Computed values

Task: estimate the PBEsol result for MgPb$_{3}$Sn$_{2}$Te$_{6}$ in P3m1, trigonal.
Answer: harmonic mean of the directional hole effective masses 0.089 m_e, isotropic shear modulus μ (Hill approximation) 26.02 GPa, VRH Young's modulus 65.80 GPa, elastic stiffness constant C$_{11}$ 78.56 GPa and elastic stiffness constant C$_{12}$ 25.08 GPa

Task: estimate the GW (G0W0 from PBEsol) result for K$_{2}$MgCl$_{2}$I$_{2}$ in I4/mmm, tetragonal.
Answer: calculated minimum vertical band gap 5.971 eV and median photon energy of the optical transitions 10.37 eV

Task: estimate the PBEsol result for CoCuAuNi$_{2}$ in P4mm, tetragonal ((001) in-plane biaxial strain of +0.8%).
Answer: a 2.670 angstrom, lattice parameter c 16.83 angstrom, density 12.09 g/cc, average nearest-neighbour interatomic distance 2.486 angstrom, distance from gold to the closest atom in its first coordination shell 2.666 angstrom and longest Au–neighbour distance in the first coordination sphere 2.710 angstrom

Task: estimate the optB88-vdW result for ZrSSe in R3m, rhombohedral.
Answer: ΔH$_{f}$ -1.45 eV per atom

Q: What does LDA give for SrCaSSe in R3m, rhombohedral?
A: The isotropic shear modulus μ (Hill approximation) is 37.49 GPa, the VRH Young's modulus is 92.56 GPa, the elastic stiffness constant C$_{11}$ is 104.6 GPa, the elastic stiffness constant C$_{12}$ is 30.23 GPa and the elastic stiffness constant C$_{13}$ is 39.32 GPa.

Q: What does PET-MAD-S 1.6 (machine-learned potential) give for LiAgPb$_{2}$Te$_{2}$F$_{2}$ in P$\bar{4}$m2, tetragonal?
A: The average volume per atom is 22.5 Å³/atom.

Q: What does r²SCAN give for Pb$_{6}$SiGeO$_{2}$ in P4/mmm, tetragonal (fixed Ca$_{6}$SiGeO$_{2}$ cell)?
A: The N(E) within ~0.2 eV of E$_{F}$ is 0.146 states/eV per atom.

Task: estimate the r²SCAN result for NbCoSi in Imma, orthorhombic.
Answer: N(E) within ~0.2 eV of E$_{F}$ 0.674 states/eV per atom

Task: estimate the r²SCAN+rVV10 result for SnAsSe in Pnna, orthorhombic.
Answer: calculated minimum vertical band gap 1.623 eV

Q: What does vdW-DF3-opt2 give for GaBAs$_{2}$ in Pmc2$_{1}$, orthorhombic?
A: The average volume per atom is 18.1 Å³/atom.

Q: What does PBEsol+DMFT give for VSeS in R$\bar{3}$m, rhombohedral?
A: The max. long-lived d moment (PM state) is 0.481 Bohr magnetons, the largest unscreened (instantaneous) d-shell local moment is 1.904 Bohr magnetons and the quasiparticle mass enhancement is 1.455.

Q: What does LDA give for TaIrCo$_{4}$ in F$\bar{4}$3m, cubic ((001) in-plane biaxial strain of +0.75%)?
A: The total magnetic moment per atom is 0.61 μ_B/atom.